Co(MeCp)2 adsorbed on bare Cu(111), molecular adsorbate, areal density 1.14 nm⁻²
functional: r2SCAN+rVV10
deformation energy of the surface: 0.00 eV
deformation energy of the adsorbate: 0.14 eV
interaction energy of the deformed adsorbate and surface: -1.39 eV
nonlocal dispersion term of the adsorption energy: -0.61 eV

SiMe2Cl2 adsorbed on fluorinated monoclinic HfO2(-111), with 18.3 F per nm², molecular adsorbate, areal density 0.76 nm⁻²
functional: r2SCAN+rVV10
remark: the surface is metastable, as it has a lower form
deformation energy of the surface: 0.13 eV
deformation energy of the adsorbate: 0.03 eV
interaction energy of the deformed adsorbate and surface: -0.74 eV
nonlocal dispersion term of the adsorption energy: -0.38 eV

MgCp2 adsorbed on Ge(100)-(2×1), with one Cl on each dimer atom, molecular adsorbate, areal density 0.78 nm⁻²
functional: r2SCAN+rVV10
remark: at best metastable, as a reacted form is lower in r2SCAN+rVV10
deformation energy of the surface: 0.00 eV
deformation energy of the adsorbate: 0.00 eV
interaction energy of the deformed adsorbate and surface: -0.50 eV
nonlocal dispersion term of the adsorption energy: -0.35 eV

Zr(NEtMe)4 adsorbed on fluorinated α-Al2O3(0001), with 15.3 bridging F per nm², molecular adsorbate, areal density 0.73 nm⁻²
functional: r2SCAN+rVV10
deformation energy of the surface: 0.00 eV
deformation energy of the adsorbate: 0.08 eV
interaction energy of the deformed adsorbate and surface: -0.76 eV
nonlocal dispersion term of the adsorption energy: -0.64 eV

Hf(MeCp)2Me(OMe) adsorbed on Si(100)-(2×1), with one Cl on each dimer atom, molecular adsorbate, areal density 0.42 nm⁻²
functional: r2SCAN+rVV10
remark: at best metastable, as a reacted form is lower in r2SCAN+rVV10
deformation energy of the surface: 0.01 eV
deformation energy of the adsorbate: 0.01 eV
interaction energy of the deformed adsorbate and surface: -0.62 eV
nonlocal dispersion term of the adsorption energy: -0.45 eV

adsorbed COS on bare Ir(111), molecular adsorbate, areal density 0.98 nm⁻²
functional: r2SCAN+rVV10
remark: at best metastable, as a reacted form is lower in r2SCAN+rVV10
deformation energy of the surface: 0.38 eV
deformation energy of the adsorbate: 1.13 eV
interaction energy of the deformed adsorbate and surface: -2.31 eV
nonlocal dispersion term of the adsorption energy: -0.36 eV
zero-point energy change on adsorption: 0.01 eV
highest harmonic wavenumber of the adsorbate: 1611 cm-1

RuCp2 adsorbed on 4H-SiC(0001), with one H on each top Si atom, molecular adsorbate, areal density 1.02 nm⁻²
functional: r2SCAN+rVV10
deformation energy of the surface: 0.00 eV
deformation energy of the adsorbate: 0.00 eV
interaction energy of the deformed adsorbate and surface: -0.36 eV
nonlocal dispersion term of the adsorption energy: -0.33 eV

W(CO)<sub>6</sub>* on rutile TiO<sub>2</sub>(110) chlorinated with 2.6 on-top and 2.6 bridging Cl per nm², molecular adsorbate, areal density 0.87 nm⁻²
functional: r2SCAN+rVV10
deformation energy of the surface: 0.11 eV
deformation energy of the adsorbate: 0.06 eV
interaction energy of the deformed adsorbate and surface: -1.07 eV
nonlocal dispersion term of the adsorption energy: -0.51 eV

acetylacetone (enol) adsorbed on hydroxylated wurtzite ZnO(0001), with 5.6 bridging OH per nm², coverage 0.92 per nm², intact
functional: r2SCAN+rVV10
remark: the slab has an unscreened polarization field; at best metastable, as a reacted form is lower in r2SCAN+rVV10; a bond of the surface opens
deformation energy of the surface: 3.12 eV
deformation energy of the adsorbate: 3.68 eV
interaction energy of the deformed adsorbate and surface: -8.27 eV
nonlocal dispersion term of the adsorption energy: -0.53 eV

AlCl3 adsorbed on bare Ag(111), coverage 0.87 per nm², intact
functional: r2SCAN+rVV10
deformation energy of the surface: 0.01 eV
deformation energy of the adsorbate: 0.81 eV
interaction energy of the deformed adsorbate and surface: -2.19 eV
nonlocal dispersion term of the adsorption energy: -0.46 eV
zero-point energy change on adsorption: 0.00 eV
highest harmonic wavenumber of the adsorbate: 488 cm-1

AlCl3 adsorbed on amorphous SiO2 with 4.1 Si-CH3 per nm², coverage 0.69 per nm², intact
functional: r2SCAN+rVV10
remark: one small patch, and a learned potential made the glass
deformation energy of the surface: 0.30 eV
deformation energy of the adsorbate: 0.49 eV
interaction energy of the deformed adsorbate and surface: -2.12 eV
nonlocal dispersion term of the adsorption energy: -0.30 eV
zero-point energy change on adsorption: 0.03 eV
highest harmonic wavenumber of the adsorbate: 564 cm-1

aniline adsorbed on β-Si3N4(0001) with 6.0 OH and 6.0 NH per nm², coverage 0.67 per nm², intact
functional: r2SCAN+rVV10
remark: the surface is metastable, as it has a lower form
deformation energy of the surface: 0.15 eV
deformation energy of the adsorbate: 0.01 eV
interaction energy of the deformed adsorbate and surface: -0.94 eV
nonlocal dispersion term of the adsorption energy: -0.33 eV

adsorbed Cl<sub>2</sub> on hydroxylated bixbyite-type Y<sub>2</sub>O<sub>3</sub>(111), 3.1 bridging OH/nm², molecular adsorbate, areal density 0.52 nm⁻²
functional: r2SCAN+rVV10
remark: partly dissociated, with a bond stretched by over 18%
deformation energy of the surface: 0.68 eV
deformation energy of the adsorbate: 0.95 eV
interaction energy of the deformed adsorbate and surface: -2.99 eV
nonlocal dispersion term of the adsorption energy: -0.22 eV
zero-point energy change on adsorption: 0.03 eV
highest harmonic wavenumber of the adsorbate: 364 cm-1

NH2 adsorbed on bare Ta(110), coverage 0.81 per nm², intact
functional: r2SCAN+rVV10
deformation energy of the surface: 0.11 eV
deformation energy of the adsorbate: 0.01 eV
interaction energy of the deformed adsorbate and surface: -4.22 eV
nonlocal dispersion term of the adsorption energy: -0.17 eV
zero-point energy change on adsorption: 0.12 eV
highest harmonic wavenumber of the adsorbate: 3390 cm-1

benzene adsorbed on a free monolayer of MoS2, coverage 0.72 per nm², intact
functional: r2SCAN+rVV10
deformation energy of the surface: 0.00 eV
deformation energy of the adsorbate: 0.00 eV
interaction energy of the deformed adsorbate and surface: -0.50 eV
nonlocal dispersion term of the adsorption energy: -0.34 eV

SiPh(OMe)3 adsorbed on bare W(110), molecular adsorbate, areal density 0.67 nm⁻²
functional: r2SCAN+rVV10
deformation energy of the surface: 0.39 eV
deformation energy of the adsorbate: 2.24 eV
interaction energy of the deformed adsorbate and surface: -7.35 eV
nonlocal dispersion term of the adsorption energy: -1.26 eV

WF6 adsorbed on bare TiN(100), coverage 0.86 per nm², intact
functional: r2SCAN+rVV10
deformation energy of the surface: 0.98 eV
deformation energy of the adsorbate: 4.91 eV
interaction energy of the deformed adsorbate and surface: -9.55 eV
nonlocal dispersion term of the adsorption energy: -0.54 eV

phenol adsorbed on bare RuAl(110), molecular adsorbate, areal density 1.00 nm⁻²
functional: r2SCAN+rVV10
deformation energy of the surface: 0.37 eV
deformation energy of the adsorbate: 1.16 eV
interaction energy of the deformed adsorbate and surface: -3.42 eV
nonlocal dispersion term of the adsorption energy: -0.67 eV

GeH4 adsorbed on a free sheet of graphene, coverage 0.77 per nm², intact
functional: r2SCAN+rVV10
deformation energy of the surface: 0.00 eV
deformation energy of the adsorbate: 0.00 eV
interaction energy of the deformed adsorbate and surface: -0.21 eV
nonlocal dispersion term of the adsorption energy: -0.13 eV
zero-point energy change on adsorption: 0.03 eV
highest harmonic wavenumber of the adsorbate: 2167 cm-1

Hf(NMe2)4 adsorbed on bare cubic TaN(100), distorted, coverage 0.65 per nm², intact
functional: r2SCAN+rVV10
remark: the thin slab distorts; the surface is metastable, as it has a lower form
deformation energy of the surface: 0.91 eV
deformation energy of the adsorbate: 2.63 eV
interaction energy of the deformed adsorbate and surface: -7.56 eV
nonlocal dispersion term of the adsorption energy: -1.33 eV

MoO2Cl2 adsorbed on bare amorphous InGaZnO4, coverage 0.86 per nm², intact
functional: r2SCAN+rVV10
remark: partly dissociated, with a bond stretched by over 18%; one small patch, and a learned potential made the glass; at best metastable, as a reacted form is lower in r2SCAN+rVV10
deformation energy of the surface: 1.26 eV
deformation energy of the adsorbate: 2.86 eV
interaction energy of the deformed adsorbate and surface: -7.19 eV
nonlocal dispersion term of the adsorption energy: -0.53 eV
zero-point energy change on adsorption: 0.04 eV
highest harmonic wavenumber of the adsorbate: 1032 cm-1

SiCl<sub>2</sub> over a complete fcc-hollow H adlayer on Ru(0001), molecular adsorbate, areal density 0.99 nm⁻²
functional: r2SCAN+rVV10
remark: a lower site may have been missed; a bond of the surface opens
deformation energy of the surface: 1.01 eV
deformation energy of the adsorbate: 0.00 eV
interaction energy of the deformed adsorbate and surface: -3.47 eV
nonlocal dispersion term of the adsorption energy: -0.39 eV
zero-point energy change on adsorption: 0.06 eV
highest harmonic wavenumber of the adsorbate: 538 cm-1

Si<sub>2</sub>H<sub>6</sub> adsorbed on the hydroxylated (110) surface of rutile SnO<sub>2</sub> carrying 4.7 terminal and 4.7 bridging OH per nm², molecular adsorbate, areal density 0.78 nm⁻²
functional: r2SCAN+rVV10
remark: at best metastable, as a reacted form is lower in r2SCAN+rVV10
deformation energy of the surface: 0.00 eV
deformation energy of the adsorbate: 0.00 eV
interaction energy of the deformed adsorbate and surface: -0.39 eV
nonlocal dispersion term of the adsorption energy: -0.26 eV

SiMe3(NMe2) adsorbed on bare C54-TiSi2(001), molecular adsorbate, areal density 0.64 nm⁻²
functional: r2SCAN+rVV10
remark: the thin slab distorts; the surface is metastable, as it has a lower form; a bond of the surface opens
deformation energy of the surface: 0.31 eV
deformation energy of the adsorbate: 0.38 eV
interaction energy of the deformed adsorbate and surface: -1.82 eV
nonlocal dispersion term of the adsorption energy: -0.52 eV